bare Ru(0001) surface, ordered monolayer of the amine C12H27N (R-NH2 → RNH2*, R = dodecyl), surface density 4.54 molecules per nm², 2 in each cell / BEEF-vdW on rev-vdW-DF2 geometries (remark: not checked against measurements) / ΔE_rxn per molecule (vs uncoated surface + gas, negative if favourable): -1.32 eV / substrate work function before coating: 5.23 eV
Mo(CH3C(CH2)(CH3)N)((CH3)3CN) adsorbed on Si-terminated Mo3Si(110) / rev-vdW-DF2 / net charge of the adsorbed species by Bader analysis: -1.25 e / adsorption-induced work function change at a coverage of one adsorbate per 2.03 nm²: -0.52 eV / upper end of the adsorbate's harmonic vibrational spectrum: 3038 cm^-1
CHCHCH adsorbate on IrSi(011) with Si termination, indexed with axes b < a < c / rev-vdW-DF2 (remark: this method missed its lab check) / energy of formation from CH4(g) and H2(g): 2.91 eV
cubic LaB6 (space group Pm-3m), r2SCAN lattice parameters and atomic positions / HSE06 + Boltzmann transport with a constant relaxation time (remark: the same calculation in r2SCAN missed its lab check on Hall coefficients for a constant mean free path) / ordinary R_H (295 K, B → 0): -4.27 ×10⁻¹⁰ m³/C
bare W(110), ordered monolayer of the phosphonic acid C6H7O3P (R-PO(OH)2 → RPO3H* + ½ H2, R = phenyl), 4.72 molecules per nm², 2 per cell / BEEF-vdW on rev-vdW-DF2 geometries (remark: this kind of calculation missed its lab check; such changes were mostly too negative) / work function change upon coating: -3.00 eV
clean GaAs (111)B substrate with the (2×2) surface structure, reaction Al(CH3)3(g) → Al(CH3)2* + CH3* (dissociative adsorption) at two atoms of one trimer (bare As and bare As), 1.66 nm² supercell / rev-vdW-DF2//r2SCAN+rVV10 (remark: not checked against measurements) / adsorption energy before reaction (negative if bound): -0.54 eV / reaction energy relative to the separated reactants: -0.70 eV
antiparallel-stacked SnS2 bilayer (interlayer sliding, AbC AcB → AbC BaC), under a normal load of 8 GPa, stacking sequence read from the bottom, uppercase = anion / optB86b-vdW (remark: not checked against measurements; sensitive to the choice of valence shells) / γ_DW (shear, Frenkel-Kontorova): 1.610 eV/nm / tensile-type domain boundary energy (Frenkel-Kontorova): 2.609 eV/nm / domain wall width w_tensile (FK model): 2.56 nm
one He atom on free-standing pristine monolayer InSe / HSE06-D3(BJ) on r2SCAN+rVV10 geometries (remark: r2SCAN+rVV10 missed its lab check on the few such cases measured) / adsorption energy at the physisorption minimum (negative for binding): -0.027 eV / intrapore well energy relative to the isolated guest: 0.53 eV
O vacancy in the vicinity of the a-InGaZnO4/a-SiO2 interface (model no. 2), depth in a-SiO2 = 5.7 Å, relative to interface 1 / TASK (remark: one site in one model; one charge is only metastable; the same calculation in HSE06 missed its lab check) / +1/0 CTL referenced to the VBM of amorphous InGaZnO4: -0.20 eV
NH3 overlayer on Ir(211), supercell area of 1.09 nm² / rev-vdW-DF2 / average E_ads at 0.9 adsorbates/nm², negative for exothermic adsorption: -1.46 eV / average E_ads at 3.7 adsorbates/nm², negative for exothermic adsorption: -1.17 eV / average E_ads at 5.5 adsorbates/nm², negative for exothermic adsorption: -0.98 eV / average E_ads at 7.3 adsorbates/nm², negative for exothermic adsorption: -0.79 eV
(101) face of alpha-cristobalite SiO2 carrying 4.9 hydroxyls per square nanometre as single silanols, Hf atom (in C6H20HfN3O3Zr; bonded to 3 O, and to 2 O of the surface) of the adsorbed product of the step Hf-O-H* + Zr(NMe2)4 → Hf-O-Zr(NMe2)3* + HNMe2 (earlier: HfCl4 binds at O-H and loses Cl as HCl, then H2O replaces the grafted group's Cl with OH, releasing HCl (three times)), areal coverage of 0.61 per square nanometer / r2SCAN+rVV10 (remark: the product may have lower forms) / min. Hf-O bond distance: 1.92 Å / longest Hf–O bond length: 2.02 Å / shortest Hf–O_surf bond distance: 1.96 Å / max. Hf-O bond length (adsorbate-substrate): 2.30 Å / z − z(top heavy atom of the adsorbate-free surface): 1.2 Å
H2S on the bare surface of amorphous InGaZnO4, molecular adsorption, coverage 0.86 nm⁻² / rev-vdW-DF2//r2SCAN+rVV10 (remark: not checked against measurements; one small patch, and a learned potential made the glass; at best metastable, as a reacted form is lower in r2SCAN+rVV10) / adsorption energy (negative if bound): -0.78 eV
the gas-phase reaction Sn(NMe2)4 → SnH(NMe2)3 + MeN=CH2 / ωB97M(2)//PBE0-D3(BJ) (remark: not checked against measurements) / molar enthalpy of reaction, Δ_rH_m, at 298 K: 98.5 kJ mol⁻¹
amorphous 1:3:2 indium-gallium-zinc oxide, Ga atom (bonded to 4 O at 1.83 to 1.86 Å) (the lower in coupling of 2 such), pristine structure from quench run 2 / LAK on r2SCAN geometries (remark: such values missed their lab check; a learned potential made the glass) / gallium-71 quadrupolar coupling C_Q: -6.6 MHz
hydrogen-covered silicon (110) surface, reaction H* + H* → H2(g) (recombinative desorption) at two bonded surface atoms (Si-H and Ge-H), 1.25 nm² supercell / r2SCAN+rVV10 (remark: this method missed its lab check on barriers; a higher saddle may lie on the way; other bonds change too; the surface rearranged as it relaxed) / E_act: 2.43 eV / backward barrier from the adsorbed products: 0.63 eV
the gas-phase dissociative electron attachment e⁻ + SnCl(NH2)2 → SnCl(NH2) + NH2⁻ / B2GP-PLYP-D3(BJ)//ωB97X-D3(BJ) (remark: not checked against measurements) / 0 K thermochemical limit for the reaction: 0.46 eV
amorphous 10:1:1 indium-gallium-zinc oxide, In atom (bonded to 5 O; 3.29 Å from the defect) at an O vacancy holding two H (charge +2; as one H on metal and a hydroxyl; the missing O was bonded to 3 In and 1 Zn; nearest metals In at 1.9 Å, In at 2.3 Å, Zn at 2.6 Å, In at 2.8 Å and In at 3.4 Å) / LAK on r2SCAN geometries (remark: such values missed their lab check, which had only other elements; a learned potential made the glass) / ¹¹⁵In C_Q: 334 MHz
inward diffusion of H at the ferromagnetic Ni(111) surface, 2.1 H atoms/nm², from its most stable site on the surface to that up to 2.15 Å deep / r2SCAN+rVV10 on rescaled rev-vdW-DF2 geometries / overall energy barrier without zero-point correction: 0.83 eV
5-cation-layer unsupported (010) slab of polar Pmn2_1 HfO2, indices defined for lattice constants 3.4, 5.1, 3.8 Å, nothing adsorbed / r2SCAN+rVV10 (remark: not checked against measurements) / mean M–(μ_2-O) bond distance on the face with the lower vacuum energy level: 2.05 Å / average QTAIM atomic charge of O coordinated to 2 cations at the surface with the lower vacuum level: -1.29 e / mean M–(μ_3-O) bond distance on the face with the lower vacuum energy level: 2.05 Å / average QTAIM atomic charge of O coordinated to 3 cations at the surface with the lower vacuum level: -1.27 e
monoclinic CuAl (space group C2/m), Ti at the Al position (Ti_Al), Al site, Wyckoff position 4i, nearest neighbor Cu at 2.50 Å, β = 125° / RPBE + defect scattering theory (remark: not checked against measurements) / direction-averaged residual resistivity per atomic percent in the dilute limit: 19.1 μΩ cm per at.%
gaseous Rh(allyl)(CO)2 / PBE0-D3(BJ) / minimum Rh-C distance from the central atom to a ligand: 1.874 Å / longest Rh–C distance from central atom to ligand: 2.178 Å / intrinsic atomic orbital charge on the central Rh: 0.37 e / q(Rh) of the central atom from Bader analysis: 0.41 e
rutile GeO2 (space group P42/mnm), interstitial W / DFT (r2SCAN) (remark: the spin is unsure; a lower state may be missing) / no. of unpaired e⁻ (charge +4): 0.0 / no. of unpaired e⁻ (charge +3): 1 / no. of unpaired e⁻ (charge +2): 2
gaseous HfI(NMe2)2, name: bis(dimethylamido)iodohafnium / r2SCAN-D4//ωB97X-D3(BJ) (remark: not checked against measurements; probably a little low, as the bonds to iodine come out too short) / vertical electron affinity EA_v: 0.28 eV / vertical detachment energy of the anion: 0.50 eV
the gas-phase dissociative ionization e⁻ + InH2Et → InHEt + H⁺ + 2 e⁻ / CCSD(T)//ωB97X-D3(BJ) (remark: not checked against measurements) / 0 K thermochemical limit for the reaction: 16.61 eV